{"compound": "Br₂Pb", "space_group": "P4₂/mnm, no. 136", "method": "LAK", "hole mass (harmonic mean over directions) [m_e]": 1.298}